DFT results

[rev-vdW-DF2] (-111) face of bare monoclinic ZrO2, ordered monolayer of the phosphonic acid C10H6F17O3P (R-PO(OH)2 → RPO3H* + H*, R = 1H,1H,2H,2H-perfluorodecyl, H* on a surface anion), surface density 2.25 molecules per nm², 1 in each cell (remark: this kind of calculation missed its lab check; protons moved, so the layer isn't quite the equation's product): SAM thickness (uncoated surface's top atom to molecules' top atom, H atoms excluded) = 10.3 Å
[rev-vdW-DF2] bare Ir(111), ordered monolayer of the carboxylic acid C19H38O2 (R-COOH → RCOO* + ½ H2, R = octadecyl), 3.93 molecules per nm², 1 per cell (remark: this kind of calculation missed its lab check): SAM thickness (uncoated surface's top atom to molecules' top atom, H atoms excluded) = 18.8 Å
[rev-vdW-DF2] pristine Co(0001), ordered monolayer of the carboxylic acid C7H6O2 (R-COOH → RCOO* + ½ H2, R = phenyl), surface density 4.76 molecules per nm², 2 in each cell (remark: this kind of calculation missed its lab check): SAM thickness (uncoated surface's top atom to molecules' top atom, H atoms excluded) = 6.9 Å
[rev-vdW-DF2] H-terminated Si(111) (one H per surface Si atom), ordered monolayer of the alkyne C14H26 (Si-H* + R-C≡CH → Si-CH=CHR*, R = dodecyl), surface density 5.21 molecules per nm², 2 in each cell (remark: this kind of calculation missed its lab check): SAM thickness (uncoated surface's top atom to molecules' top atom, H atoms excluded) = 14.6 Å
[rev-vdW-DF2] adsorbate-free α-Al2O3(0001), ordered monolayer of the alcohol C8H18O (R-OH → RO* + H*, R = octyl, H* on a surface anion), surface density 3.41 molecules per nm², 2 in each cell (remark: this kind of calculation missed its lab check; protons moved, so the layer isn't quite the equation's product; a surface atom has sunk, which raises the work function, and another form may be as low): SAM thickness (uncoated surface's top atom to molecules' top atom, H atoms excluded) = 8.1 Å
[rev-vdW-DF2] bare Cu(111), ordered monolayer of the sulfonic acid C18H38O3S (R-SO3H → RSO3* + ½ H2, R = octadecyl), 3.64 molecules per nm², 1 per cell (remark: this kind of calculation missed its lab check): SAM thickness (uncoated surface's top atom to molecules' top atom, H atoms excluded) = 17.2 Å
[rev-vdW-DF2] α-quartz SiO2(0001) with 9.7 geminal silanols per nm², ordered monolayer of the silanetriol C8H20O3Si (O-H* + R-Si(OH)3 → O-Si(OH)2R* + H2O, R = octyl), 4.87 molecules per nm², 1 per cell (remark: this kind of calculation missed its lab check; the silanes aren't cross-linked): SAM thickness (uncoated surface's top atom to molecules' top atom, H atoms excluded) = 12.2 Å
[rev-vdW-DF2] pristine Ru(0001), ordered monolayer of the alkyne C8H6 (R-C≡CH → RCC* + ½ H2, R = phenyl), surface density 4.54 molecules per nm², 2 in each cell (remark: this kind of calculation missed its lab check): SAM thickness (uncoated surface's top atom to molecules' top atom, H atoms excluded) = 5.8 Å
[rev-vdW-DF2] pristine Ta(110), ordered monolayer of the thiol C8H18S (R-SH → RS* + ½ H2, R = octyl), surface density 3.72 molecules per nm², 2 in each cell (remark: this kind of calculation missed its lab check): SAM thickness (uncoated surface's top atom to molecules' top atom, H atoms excluded) = 9.1 Å
[rev-vdW-DF2] pristine Au(111), ordered monolayer of the thiol C4H10S (R-SH → RS* + ½ H2, R = butyl), surface density 5.49 molecules per nm², 2 in each cell (remark: this kind of calculation missed its lab check; without the metal adatoms that real thiolates bind; without the herringbone reconstruction): SAM thickness (uncoated surface's top atom to molecules' top atom, H atoms excluded) = 6.8 Å
[rev-vdW-DF2] pristine anatase TiO2(101), ordered monolayer of the sulfonic acid C12H26O3S (R-SO3H → RSO3* + H*, R = dodecyl, H* on a surface anion), surface density 5.17 molecules per nm², 2 in each cell (remark: this kind of calculation missed its lab check): SAM thickness (uncoated surface's top atom to molecules' top atom, H atoms excluded) = 16.6 Å
[rev-vdW-DF2] pristine Mo(110), ordered monolayer of the amine C4H11N (R-NH2 → RNH2*, R = butyl), surface density 4.09 molecules per nm², 2 in each cell (remark: this kind of calculation missed its lab check): SAM thickness (uncoated surface's top atom to molecules' top atom, H atoms excluded) = 5.9 Å
[rev-vdW-DF2] bare W(110), ordered monolayer of the carboxylic acid C13H26O2 (R-COOH → RCOO* + ½ H2, R = dodecyl), 4.72 molecules per nm², 1 per cell (remark: this kind of calculation missed its lab check): SAM thickness (uncoated surface's top atom to molecules' top atom, H atoms excluded) = 15.9 Å
[rev-vdW-DF2] OH/NH-terminated β-Si3N4(0001) (6.0 and 6.0 nm⁻², respectively), ordered monolayer of the silanetriol C6H8O3Si (O-H* + R-Si(OH)3 → O-Si(OH)2R* + H2O, R = phenyl), surface density 4 molecules per nm², 2 in each cell (remark: this kind of calculation missed its lab check; the silanes aren't cross-linked): SAM thickness (uncoated surface's top atom to molecules' top atom, H atoms excluded) = 5.5 Å
[rev-vdW-DF2] clean TiN(100) surface, ordered monolayer of the alkyne C14H26 (R-C≡CH → RCC* + ½ H2, R = dodecyl), surface density 3.2 molecules per nm², 2 in each cell (remark: this kind of calculation missed its lab check): SAM thickness (uncoated surface's top atom to molecules' top atom, H atoms excluded) = 10.8 Å
[rev-vdW-DF2] (-111) face of bare monoclinic HfO2, ordered monolayer of the amine C10H6F17N (R-NH2 → RNH2*, R = 1H,1H,2H,2H-perfluorodecyl), surface density 3.44 molecules per nm², 3 in each cell (remark: this kind of calculation missed its lab check): SAM thickness (uncoated surface's top atom to molecules' top atom, H atoms excluded) = 12.9 Å
[rev-vdW-DF2] bare monoclinic WO3(001), ordered monolayer of the thiol C18H38S (R-SH → RS* + H*, R = octadecyl, H* on a surface anion), 1.84 molecules per nm², 1 per cell (remark: this kind of calculation missed its lab check; protons moved, so the layer isn't quite the equation's product): SAM thickness (uncoated surface's top atom to molecules' top atom, H atoms excluded) = 8.0 Å
[rev-vdW-DF2] clean Cu2O(111) surface, ordered monolayer of the alcohol C18H38O (R-OH → RO* + H*, R = octadecyl, H* on a surface anion), surface density 3.23 molecules per nm², 1 in each cell (remark: this kind of calculation missed its lab check; a non-stoichiometric surface may be more stable; protons moved, so the layer isn't quite the equation's product; includes a rearrangement of the surface): SAM thickness (uncoated surface's top atom to molecules' top atom, H atoms excluded) = 14.9 Å